crystal; symmetry; system; functional; remark; result
Mg6CdFeO8; P4/mmm; neutral Fe-on-Mg antisite (site 3 of 3), 32-atom cell, from the pure elements; DFT (PBE); -; E_form 3.51 eV
Rb2Ca2AsSb; P4mm; neutral Ca vacancy, under +1.5% of biaxial strain in the (001) plane, 24-atom cell, from the pure elements; DFT (PBEsol); -; E_form 3.89 eV
FeTeS; Pmn2_1; -; DFT (PBEsol); -; ΔH_f -0.42 eV/atom
SnF4; I4/mmm; sheet, 4 layers; PBE+D3(BJ); -; conduction band minimum below the vacuum level 7.42 eV
NiCu; P-6m2; (11-20) surface, 7.4 Å film; PET-OMat-S (machine-learned potential); -; surface formation energy 2.10 J m-2
WMoN2; P-3m1; -; DFT (PBEsol); -; "elastic stiffness constant C13 245.0 GPa; elastic stiffness constant C33 824.0 GPa; elastic stiffness constant C44 301.5 GPa"
hcp Rh; P6_3/mmc; -; DFT (PBE); doubtful; mean Fermi speed 3.674 10⁵ m/s
Pt3Se4Te2; P3m1; Hf substituting for Pt (site 2 of 3), 1 in 12; PBE+D3(BJ); -; "lattice parameter along the a axis 3.865 Å; unit cell dimension c 15.03 Å; average of the 6 shortest interatomic distances from the doping site 2.765 Å; volumetric strain based on volume per atom 2.336 %"